{"compound": "hydroxylated monoclinic-phase ZrO2(-111) at 4.5 bridging OH per nm²", "system": "reaction O-H* + Si2Cl6 → O-Si(SiCl3)Cl2* + HCl (first ligand exchange; SiCl3 = trichlorosilyl), cell area 1.33 nm²", "method": "r2SCAN+rVV10", "length of the newly formed Si–O bond in the product [angstrom]": 1.63}
{"compound": "amorphous SiO2 with a free OH density of 1.4 nm⁻²", "system": "etch step (*O)2Si(OH)2 + H2O(g) → (*O)Si(OH)3 + *OH (H2O breaking the Si-O back bond, with a neighbouring group of the surface as the proton's relay; once the site has reacted with 1 H2O), reaction site: Si, initial bonds to O: 1.61, 1.63, 1.63 and 1.64 Å, bond broken: 1.63 Å, cell area: 1.45 nm²", "method": "r2SCAN+rVV10", "remark": "one patch of a glass that a learned potential made; one site of one small amorphous model; other bonds change too; the surface is metastable, as it has a lower form", "length of the newly formed Si–O bond in the product [angstrom]": 1.61, "shorter newly formed O-H bond length in the product [angstrom]": 0.96, "r(O-H), longer new bond, product [angstrom]": 0.96}
{"compound": "(0001) surface of α-Al2O3, hydroxylated with 15.3 bridging OH per nm²", "system": "reaction O-SiH3* + H2O → O-SiH2(OH)* + H2 (co-reactant's ligand exchange; following O-H* + SiH3(NiPr2) → O-SiH3* + HNiPr2; the grafted Si is bonded to one O of the surface), cell area 1.37 nm²", "method": "r2SCAN+rVV10", "length of the newly formed Si–O bond in the product [angstrom]": 1.65}